{"compound": "BaLaAgS3", "space_group": "Cmcm", "system": "-3% uniaxial strain along [001]", "method": "DD-RSH-CAM", "calculated E_gap [eV]": 3.2}